r2SCAN shifted to the HSE06 gap gives Ce₂PuO₆ (P3̄m1) a refractive index at long wavelengths of 2.40, an electronic permittivity of 5.74, a refractive index at 589 nm of 2.56, a birefringence at long wavelengths of 0.038, a birefringence at 589 nm of 0.076 and an onset of direct absorption at 1 per μm of 2.76 eV.

r2SCAN+U shifted to the HSE06 gap predicts that LiNd₂FeO₆ (R3̄) has a refractive index at long wavelengths of 2.49, an electronic permittivity of 6.21, a refractive index at 589 nm of 2.73, a birefringence at long wavelengths of 0.027, a birefringence at 589 nm of 0.019 and a Abbe number of 6.3.

r2SCAN shifted to the HSE06 gap gives ZrO(SeO₄) (C2/c) a refractive index at long wavelengths of 1.81, an electronic permittivity of 3.29, a refractive index at 589 nm of 1.84, a birefringence at long wavelengths of 0.233, a birefringence at 589 nm of 0.258 and a Abbe number of 37.

r2SCAN+rVV10 shifted to the HSE06 gap predicts that Cs₂Hg₂UTe₄ (P2/m) has a refractive index at long wavelengths of 2.71, an electronic permittivity of 7.33, a refractive index at 589 nm of 3.46, a birefringence at long wavelengths of 0.498, a birefringence at 589 nm of 1.402 and an onset of direct absorption at 1 per μm of 1.94 eV.